{"formula": "La3Co2Ga2", "sg": "Immm", "xc": "r²SCAN + SOC", "orbital contribution to the Co magnetic moment with spins oriented along [1 0 0.12] [Bohr magnetons]": 0.078, "Co orbital moment for magnetization along [2 0 −1] [Bohr magnetons]": 0.080}
{"formula": "PbFe3(PO4)(SO4)(OH)6", "sg": "R3m", "xc": "r²SCAN + SOC", "orbital contribution to the Fe magnetic moment with spins oriented along [0.54 1 0.05] [Bohr magnetons]": 0.015, "orbital contribution to the Fe magnetic moment with spins oriented along [1 −0.03 −0.06] [Bohr magnetons]": 0.015}
{"formula": "tetragonal FeZn3", "sg": "P4/mmm, No. 123", "xc": "r²SCAN + SOC", "orbital moment of Fe for c-axis magnetisation [Bohr magnetons]": 0.052, "orbital moment of Fe for a-axis magnetisation [Bohr magnetons]": 0.058}
{"formula": "CrTiSe4", "sg": "P2/m", "xc": "r²SCAN + SOC", "Cr orbital moment for magnetization along [302] [Bohr magnetons]": 0.000, "Ti orbital moment for magnetization along [302] [Bohr magnetons]": 0.001, "m_orb(Cr) for M ∥ b [Bohr magnetons]": -0.004, "m_orb(Ti) for M ∥ b [Bohr magnetons]": 0.003}
{"formula": "cubic Fe2TaGe", "sg": "Fm-3m, No. 225", "xc": "r²SCAN + SOC", "orbital moment of Fe for c-axis magnetisation [Bohr magnetons]": 0.056, "orbital moment of Fe for a-axis magnetisation [Bohr magnetons]": 0.043}
{"formula": "tetragonal Sc2FeGa8", "sg": "P4/mmm, No. 123", "xc": "r²SCAN + SOC", "orbital moment of Fe for c-axis magnetisation [Bohr magnetons]": 0.049}
{"formula": "tetragonal Mg3CrRh4", "sg": "P4/mmm, No. 123", "xc": "r²SCAN + SOC", "orbital moment of Cr for c-axis magnetisation [Bohr magnetons]": 0.006, "orbital moment of Cr for a-axis magnetisation [Bohr magnetons]": 0.004}
{"formula": "tetragonal Co2FeAl", "sg": "P4/mmm, No. 123", "xc": "r²SCAN + SOC", "orbital moment of Co for c-axis magnetisation [Bohr magnetons]": 0.045, "orbital moment of Fe for c-axis magnetisation [Bohr magnetons]": 0.048, "orbital moment of Co for a-axis magnetisation [Bohr magnetons]": 0.038, "orbital moment of Fe for a-axis magnetisation [Bohr magnetons]": 0.045}
{"formula": "orthorhombic LaFe2Al", "sg": "Pmma, No. 51", "xc": "r²SCAN + SOC", "orbital moment of Al for c-axis magnetisation [Bohr magnetons]": -0.003, "orbital moment of La for a-axis magnetisation [Bohr magnetons]": -0.008, "orbital moment of Al for a-axis magnetisation [Bohr magnetons]": -0.005}
{"formula": "orthorhombic K2BeVSe4", "sg": "Fddd, No. 70", "xc": "r²SCAN + SOC", "orbital moment of Se for c-axis magnetisation [Bohr magnetons]": 0.004}
{"formula": "tetragonal Sc3TiCo4", "sg": "P4/mmm, No. 123", "xc": "r²SCAN + SOC", "orbital moment of Ti for c-axis magnetisation [Bohr magnetons]": -0.015, "orbital moment of Ti for a-axis magnetisation [Bohr magnetons]": -0.016}
{"formula": "tetragonal Sr2MnZn2As2O2", "sg": "I4/mmm, No. 139", "xc": "r²SCAN + SOC", "orbital moment of Mn for c-axis magnetisation [Bohr magnetons]": -0.001, "orbital moment of Mn for a-axis magnetisation [Bohr magnetons]": 0.002}
{"formula": "rhombohedral YCo", "sg": "R-3m, No. 166", "xc": "r²SCAN + SOC", "orbital moment of Y for a-axis magnetisation [Bohr magnetons]": -0.007}
{"formula": "cubic VFeNiGa", "sg": "F-43m, No. 216", "xc": "r²SCAN + SOC", "orbital moment of Fe for c-axis magnetisation [Bohr magnetons]": 0.027, "orbital moment of Fe for a-axis magnetisation [Bohr magnetons]": 0.029}
{"formula": "orthorhombic EuAg2SiS4", "sg": "I222, No. 23", "xc": "r²SCAN + SOC", "orbital moment of Eu for a-axis magnetisation [Bohr magnetons]": -0.019, "m_orb(Eu) for M ∥ b [Bohr magnetons]": -0.014}
{"formula": "Ni2FeSe4", "sg": "C2/m", "xc": "r²SCAN + SOC", "orbital contribution to the Ni magnetic moment with spins oriented along [1 −0.06 −0.14] [Bohr magnetons]": 0.051, "orbital contribution to the Fe magnetic moment with spins oriented along [1 −0.06 −0.14] [Bohr magnetons]": 0.086, "orbital contribution to the Ni magnetic moment with spins oriented along [0 1 −0.02] [Bohr magnetons]": 0.051, "orbital contribution to the Fe magnetic moment with spins oriented along [0 1 −0.02] [Bohr magnetons]": 0.075}
{"formula": "orthorhombic FeCoAlB2", "sg": "Amm2, No. 38", "xc": "r²SCAN + SOC", "orbital moment of Fe for a-axis magnetisation [Bohr magnetons]": 0.022, "orbital moment of Al for a-axis magnetisation [Bohr magnetons]": -0.003, "orbital moment of Fe for c-axis magnetisation [Bohr magnetons]": 0.009, "orbital moment of Al for c-axis magnetisation [Bohr magnetons]": -0.001}
{"formula": "Hf2FeRh", "sg": "Fm-3m", "xc": "r²SCAN + SOC", "orbital moment of Rh for a-axis magnetisation [Bohr magnetons]": 0.005}
{"formula": "orthorhombic HfMnAl", "sg": "Imma, No. 74", "xc": "r²SCAN + SOC", "orbital contribution to the Mn magnetic moment with spins oriented along [0 1 −0.53] [Bohr magnetons]": -0.015, "orbital contribution to the Mn magnetic moment with spins oriented along [0 1 0.96] [Bohr magnetons]": -0.025}
{"formula": "orthorhombic Fe2Ni5Ga", "sg": "Fmmm, No. 69", "xc": "r²SCAN + SOC", "orbital moment of Fe for c-axis magnetisation [Bohr magnetons]": 0.056, "orbital moment of Fe for a-axis magnetisation [Bohr magnetons]": 0.049}
{"formula": "Cr5Mn", "sg": "C2/m", "xc": "r²SCAN + SOC", "orbital contribution to the Mn magnetic moment with spins oriented along [1 0 0.47] [Bohr magnetons]": 0.007, "m_orb(Mn) for M ∥ b [Bohr magnetons]": 0.007}
{"formula": "trigonal Fe2Co3Ge", "sg": "P-3m1, No. 164", "xc": "r²SCAN + SOC", "orbital moment of Fe for c-axis magnetisation [Bohr magnetons]": 0.048, "orbital moment of Fe for a-axis magnetisation [Bohr magnetons]": 0.049}
{"formula": "trigonal Li3GdAs2", "sg": "P-3m1, No. 164", "xc": "r²SCAN + SOC", "orbital moment of Gd for c-axis magnetisation [Bohr magnetons]": 0.015}
{"formula": "orthorhombic WMoFeB2", "sg": "Imm2, No. 44", "xc": "r²SCAN + SOC", "W orbital moment for magnetization along [013] [Bohr magnetons]": -0.006, "Mo orbital moment for magnetization along [013] [Bohr magnetons]": -0.004, "Fe orbital moment for magnetization along [013] [Bohr magnetons]": 0.073}